a-HfO₂ with an OH site density of 6.7 sites/nm², reaction HfCp(NMe2)3 → HfCp(NMe2)3* (between the inhibitors; HfCp(NMe2)3 = (cyclopentadienyl)tris(dimethylamido)hafnium) at a full inhibitor layer of 1,3-dimethylimidazol-2-ylidene (bound by IMe + H* → C5H9N2*; 0.8 per nm²), 1.19 nm² cell by rev-vdW-DF2//r²SCAN+rVV10 (remark: not checked against measurements; one patch of a glass that a learned potential made) → reaction energy to the adsorbed products, relative to the separated reactants -1.50 eV
Fe monomer on the bare TiN(111) surface with Ti termination by rev-vdW-DF2 (remark: the same calculation in r2SCAN+rVV10 missed its lab check on barriers; the program warned about an electronic state; functionals disagree on its spin) → Ed (hopping, easiest direction) 0.153 eV
Zr₂Ni₇ (C2/m, monoclinic), r2SCAN structure, axes a < c < b by r²SCAN with spin–orbit coupling + Boltzmann transport with a constant mean free path (remark: the same calculation in r2SCAN missed its lab check) → nH(295 K) from the magnitude of the mean Hall coefficient 5.31 ×10²² cm⁻³, μH/λ at 295 K (mean free path λ in nm) 0.888 cm²/(V s)
Si–O bond cleavage in Si(OH)₂F-OSiH₃ (a cluster model of SiO₂) by HF in aqueous solution, 3 further explicit waters, etchant at 1 mol/L, associative path by B3LYP-D4/C-PCM (remark: this method missed its lab check) → Gibbs free energy rise ΔG (25 °C, between the two barrier-defining points of ωB97M-V) 45.3 kJ mol⁻¹
amorphous InGaZnO4 (cooled at 270 K/ps), O atom (bonded to 3 In and 1 Zn; 2.57 Å from the defect) at interstitial H (charge -1; as H on metal; nearest metals Ga at 1.5 Å, Zn at 2.5 Å, In at 2.6 Å, Zn at 2.9 Å and In at 3.3 Å) by DFT (r2SCAN) (remark: such values missed their lab check; a learned potential made the glass; usually not the lowest form at this charge; the sign means little, as η is near 1) → oxygen-17 quadrupolar coupling C_Q -2.78 MHz, quadrupolar asymmetry 0.98
H-covered GaN(0001), with one Mg atom in the nearest like top site that isn't bonded to the site, reaction H* + H* → H2(g) (recombinative desorption) at two neighbouring top atoms (Ga-H and Ga-H), H on three top atoms in four, 1.05 nm² cell by r²SCAN+rVV10 (remark: other bonds change too; the saddle covers only a later part of the step; the surface rearranged as it relaxed) → ΔZPE‡ -0.13 eV
reaction NH* → H* + N* on Si-terminated ZrSi2(021) (axes c < a < b) by r²SCAN+rVV10//rev-vdW-DF2 (remark: not checked against measurements) → reaction energy relative to isolated adsorbed species, without coadsorbate interactions 0.04 eV
gas-phase ion-pair formation e⁻ + GaMe2(NC4H8) → GaMe2⁻ + NC4H8⁺ (rearranged) + e⁻, ligand: pyrrolidino by B2GP-PLYP-D3(BJ)//ωB97X-D3(BJ) (remark: not checked against measurements) → thermochemical threshold Eth(0 K) 7.70 eV
gaseous CH2=CMeCOOMe⁻, doublet, anion of: methyl methacrylate by ωB97X-D3(BJ) (remark: the ion is at best metastable) → least positive Hirshfeld partial charge among the CH₃ groups -0.07 e, most positive stockholder (Hirshfeld) charge on a single CH₃ moiety 0.02 e, Hirshfeld q_min(O) -0.40 e, most positive Hirshfeld charge on a single O atom -0.18 e, Hirshfeld charge of the least positive C atom among those carrying no H -0.17 e, Hirshfeld charge of the most positive C site with no H attached 0.07 e
gaseous tetraethylgermane (GeEt4), C atom (bonded to 3 H and C; one of 4 alike), isolated molecule by r²SCAN ΔSCF on r²SCAN+rVV10 geometries → vacuum-referenced C 1s core-level binding energy calibrated against one experimental peak 290.36 eV, ΔEB(C 1s) relative to C bound to 4 H in CH₄(g) -0.48 eV, C 1s binding-energy shift excluding final-state relaxation, relative to C coordinated to 4 H in gaseous CH₄ 0.28 eV, core-hole screening part of the C 1s CLS relative to C coordinated to 4 H in an isolated CH₄ molecule -0.76 eV
reaction SiCl* + H* → HCl* + Si* on Mo(321) by r²SCAN+rVV10//rev-vdW-DF2 (remark: not checked against measurements) → reaction energy relative to isolated adsorbed species, without coadsorbate interactions 1.48 eV
gas-phase dissociative ionization e⁻ + MoCp(allyl)(CO)2 → MoCp(CO)2 + allyl⁺ + 2 e⁻ by ωB97M-V//ωB97X-D3(BJ) (remark: not checked against measurements) → thermochemical threshold Eth(0 K) 11.38 eV
AlCp adsorbed on Al/Sc-terminated Al3Sc(111) by r²SCAN+rVV10//rev-vdW-DF2 (remark: the same calculation in rev-vdW-DF2 missed its lab check on binding energies) → harmonic free energy of adsorption at 10 Pa and 200 °C -0.91 eV, harmonic free energy of adsorption at 10 Pa and 300 °C -0.67 eV, harmonic free energy of adsorption at 10 Pa and 400 °C -0.44 eV
the reaction Rh(acac)(cod)* + O* → Rh(acac)* + cyclo[CH(O)CH2CH2CHCHCH2CH2CH]* on Rh(111), acac: acetylacetonate, cod: 1,5-cyclooctadiene by harmonic transition-state theory on r²SCAN+rVV10//rev-vdW-DF2 (remark: the same calculation in rev-vdW-DF2 missed its lab check on barriers; the path may rise further; only an estimate, as no saddle converged; the slab's lower magnetic state isn't used) → log10 of the forward rate constant in site⁻¹ s⁻¹ at 200 °C and unit coverages -14.7, log10 of the forward rate constant in site⁻¹ s⁻¹ at 300 °C and unit coverages -9.7, log10 of the forward rate constant in site⁻¹ s⁻¹ at 400 °C and unit coverages -6.2, common logarithm of the rate constant of the back reaction in s⁻¹ per site, at 300 °C and unit coverages 1.9
gaseous CrOF4⁻, doublet, anion of: tetrafluorooxochromium by ωB97X-D3(BJ) → chromium–oxygen distance 1.522 Å, Cr–F distance (center to ligand) 1.795 Å, min ∠F-Cr-F 85 deg, θ_max(F–Cr–F) 147 deg, smallest F–Cr–O bond angle 106 deg, largest fluorine–chromium–oxygen bond angle 107 deg
elemental silicon (Si), Hᵢ-Feᵢ pair, charge +2, spin 3/2, about Cs symmetry, nucleus: Si with 1 H at 1.59 Å, 3 Si at 2.34 to 2.41 Å and 1 Fe at 2.47 Å, 2.47 Å from the atom with the most spin by hybrid DFT (HSE06) (remark: rough, as it's sensitive to the k-mesh; the isotropic part lacks core polarization) → ²⁹Si a_iso -6.13 MHz, b(²⁹Si) (A∥ = a + 2b) -3.08 MHz